First-principles data

Calculations on monoclinic intermetallic MoNi [P2_1/m] with r2SCAN meta-GGA yield an average QTAIM charge of Mo of 0.42 e and an average QTAIM charge of Ni of -0.42 e.
Calculations on ZrPdGa [P63/mmc] with r2SCAN meta-GGA yield an EFG tensor eigenvalue Vzz for Zr of -2.02 ×10²¹ V/m², a quadrupole asymmetry parameter for zirconium of 0.02, a magnitude of the Zr quadrupole coupling constant of 8.58 MHz, a highest nuclear quadrupole resonance frequency of zirconium of 2.57 MHz, an EFG tensor eigenvalue Vzz for Pd of 9.71 ×10²¹ V/m² and a quadrupole asymmetry parameter for palladium of 0.01.
Calculations on Ba12MgAg6 [Im-3] with r2SCAN meta-GGA yield a saturation magnetic polarisation Js of 0.029 T and a spin polarization at EF of 3 %.
With r2SCAN meta-GGA, we obtain for orthorhombic intermetallic YTi2Sn [Cmcm] a saturation magnetic polarisation Js of 0.047 T and a spin polarization at EF of 19 %.